DFT results

DFT (r2SCAN) predicts that neutral Ge on the Pd site (Ge_Pd) (4-fold site) in CaPd2GaGe in P4/nmm (30-atom supercell, referenced to the pure elements) has a defect formation energy of 1.1 eV. hybrid DFT (HSE06) gives the (001) surface plane of IrAsTe in P2_13 (film 6.2 angstroms in thickness) an electron affinity of 4.3 eV. hybrid DFT (HSE06) gives Nb at the Hf position (Nb_Hf) (site 1 of 2) in Hf2GeSiO8 in Cmm2 (site fraction 1/8) a calculated gap between filled and empty levels of 2.434 eV, a net spin moment of the cell of 1 μB and a largest spin moment on one atom of 0.443 μB. DFT-PBEsol gives Sn substituting for In (site 3 of 4) in PtIn5 in C2/m (1 in 20) a lattice constant a of 9.893 Å, a lattice constant b of 9.901 Å, a lattice constant c of 7.425 Å, a mean distance from the doped site to its 9 nearest neighbours of 3.091 Å and a change in volume per atom of 0.233 %. DFT (LDA) predicts that the (100) surface plane of Cd4ZnS4Te in I-4m2 (film 8.3 angstroms in thickness) has an electron affinity of 4.4 eV. TM gives Bi at the Mn position (Bi_Mn) in τ-MnAl (site fraction 1/16) a density of states within about 0.4 eV of the Fermi level of 0.551 states/eV per atom, a spin polarisation near the Fermi level of -31.17 %, a net spin moment of the cell of 37.26 μB and a largest spin moment on one atom of 2.750 μB. vdW-DF-C09 gives Ti2V4W3 in P-3m1 a density of states within about 0.2 eV of the Fermi level of 1.447 states/eV per atom. hybrid DFT (HSE06) predicts that Bi at the Ge position (Bi_Ge) in alpha-GeTe (site fraction 1/27) (remark: doubtful: the k-mesh, or the interpolation on it, may be too coarse) has a calculated widest gap near the Fermi level of 0.769 eV. Measurements on undoped GeTe (R3m) find an optical gap of 0.8 eV (crystalline, approximate absorption edge, probably Burstein-shifted above the true gap). BEEF-vdW predicts that vanadium at the Ru position in CsCl-type RuSi in Pm-3m (site fraction 1/16) has a density of states within about 0.4 eV of the Fermi level of 0.340 states/eV per atom. PET-OMAD-S (machine-learned potential) gives neutral In on the As site (In_As) (site 2 of 3) in InGa7P5As3 in Cm (32-atom supercell, referenced to the pure elements) a defect formation energy of 2.3 eV. DFT-PBEsol gives a neutral Bi-on-Br antisite in a sheet of BiSeBr (36-atom cell) (remark: doubtful: differences from other cells or methods may come from unequal k-meshes, smearings or other settings) a largest spin moment on one atom of 0.828 μB. SevenNet-l3i5 (machine-learned potential) gives Sr2PdNiAs4 in Amm2 a volume of 21 Å³/atom. TM gives a sheet of SnGeSe2 in P21/m (2 layers) an electron affinity of 3.6 eV. SCAN+rVV10 predicts that Mg4Pt2Ag5Pd in Cm (remark: doubtful: it includes the strain energy of another functional's geometry) has an energy of formation of -0.4 eV/atom. BEEF-vdW gives Zr2PdGe2 in P4/mbm a density of states within about 0.4 eV of the Fermi level of 0.489 states/eV per atom. DFT (r2SCAN) gives a neutral Ti vacancy (6-fold site) in Ti4SnN2O in P-6m2 (32-atom cell) a mean outward shift of the defect site's first shell of neighbours of 0.090 Å and a largest shift of a host atom of 0.152 Å. MACE-MPA-0 (machine-learned potential) predicts that Pd4SeS7 in R3 has a bulk modulus of 66 GPa. DFT (LDA) gives Sc2GaAlAs4 in Amm2 a mean electron mass of 0.40 m_e. hybrid DFT (HSE06) gives Se at the P position (Se_P) (next to 4 Ga) in InGa2P2Sb in Imm2 (site fraction 1/10) a calculated widest gap near the Fermi level of 0.670 eV and a calculated gap between filled and empty levels of 0.000 eV. DFT (r2SCAN) gives neutral In on the Ga site (In_Ga) in InGa2Al2N5 in Imm2 (supercell of 30 atoms) a calculated widest gap near the Fermi level of 2.155 eV and a calculated gap between filled and empty levels of 2.155 eV. TM predicts that Sn at the Bi position (Sn_Bi) (12-fold site) in Ba2GaBi5 in I4mm (site fraction 1/20) (remark: doubtful) has a density of states within about 0.4 eV of the Fermi level of 0.470 states/eV per atom. hybrid DFT (HSE06) predicts that Hf at the Ta position (Hf_Ta) in Ta2V2C3 in P-1 (site fraction 1/10) has a substitution energy of -0.4 eV. LDA+SOC predicts that the (111) surface plane of UIr3 in Pm-3m (film 4.6 angstroms in thickness) has a density of states within about 0.2 eV of the Fermi level of 1.745 states/eV per atom. HSE12 gives MgPd4In3 in I4/mmm a density of states within about 0.4 eV of the Fermi level of 0.257 states/eV per atom.